- rhombohedral TiGePTe₂ in R3m, two-dimensional structure, 1L: PBE+D3(BJ) cleavage energy Ecl 0.57 J/m2